DFT results

Calculations on Pd3Co (R-3m) with MEAM (force field) yield an atomic volume of 14 A^3/atom. With r2SCAN+D3(BJ), we obtain for α-O (C2/m) (at 1.5 GPa) a maximum local spin moment of 0.659 μB. Calculations on PbSnFe (Ima2) (nonmagnetic calculation) with LDA yield an average DOS within approximately ±0.4 eV of the Fermi level of 1.316 states/eV per atom. With PBEsol, we obtain for CdGeTeO6 (P312) an arithmetic mean of the Voigt and Reuss shear moduli of 56.04 GPa, a modulus of elasticity (Hill average) of 147.2 GPa, a c11 of 286.2 GPa, a c12 of 136.3 GPa and a c13 of 72.15 GPa. With r2SCAN-L, we obtain for C6H9N3S2 (P21) (biaxially strained by +1.2% in the (001) plane) (remark: doubtful) a hole effective mass (harmonic mean over directions) of 8.361 mₑ. With LDA, we obtain for Zn5Pd4Ir (P4/mmm) an average DOS within approximately ±0.2 eV of the Fermi level of 0.272 states/eV per atom. With PBEsol, we obtain for CoW4Ta5 (P4/mmm) a minimum optical phonon frequency ω_min at the Γ point (imaginary modes negative) of 39.30 cm⁻¹. Calculations on Hg4SSe3 (P3m1) (in the unit cell of Cd4SSe3) with HSE03 yield a computed E_gap of 0.0 eV. With rMS-RPBEl, we obtain for VUC2 (Pnma) an average DOS within approximately ±0.4 eV of the Fermi level of 0.975 states/eV per atom. With MACE-MPA-0 (machine-learned potential), we obtain for Au8Mg (I4/mmm) a heat of formation of -0.2 eV atom⁻¹. With Stillinger-Weber (force field), we obtain for Cd2Zn3S2Se3 (Imm2) an atomic volume of 23 A^3/atom. With r2SCAN-L, we obtain for Mg2La2Sb2N (I4/mmm) (remark: doubtful: it includes the strain energy of another functional's geometry) a heat of formation of -1.1 eV atom⁻¹.